formula & symmetry & method & result \\
\hline
Ba6CdSn3Nb2O18 & No. 107 & DFT-HSE06 & hole Fermi surface complexity factor (HSE06) 5.3; HSE06 density-of-states hole mass mdh 2.18 m₀; mh* in the lightest direction (HSE06) 0.48 m₀; smallest HSE06-calculated vertical energy distance from the hole band to the next band near the VB edge 0.50 eV; assured hole Fermi surface complexity factor (HSE06) 5.3; assured DOS mass md* for holes from HSE06 2.18 m₀ \\
MoTe2 (molybdenum ditelluride) & No. 194 & DFT-HSE06 & hole Fermi surface complexity factor (HSE06) 1.3; HSE06 density-of-states hole mass mdh 1.46 m₀; mh* in the lightest direction (HSE06) 0.94 m₀; HSE06 hole effective mass along the heaviest direction 3.16 m₀; smallest HSE06-calculated vertical energy distance from the hole band to the next band near the VB edge 0.00 eV; assured hole Fermi surface complexity factor (HSE06) 1.3 \\
LN-type zinc metastannate & - & DFT-HSE06 & hole Fermi surface complexity factor (HSE06) 3.5; HSE06 density-of-states hole mass mdh 7.97 m₀; mh* in the lightest direction (HSE06) 2.89 m₀; HSE06 hole effective mass along the heaviest direction 5.56 m₀; smallest HSE06-calculated vertical energy distance from the hole band to the next band near the VB edge 0.01 eV; assured hole Fermi surface complexity factor (HSE06) 3.5 \\
WMoTe4 & No. 187 & DFT-HSE06 & hole Fermi surface complexity factor (HSE06) 0.90; HSE06 density-of-states hole mass mdh 0.58 m₀; mh* in the lightest direction (HSE06) 0.52 m₀; HSE06 hole effective mass along the heaviest direction 0.90 m₀; smallest HSE06-calculated vertical energy distance from the hole band to the next band near the VB edge 0.19 eV; assured hole Fermi surface complexity factor (HSE06) 0.9 \\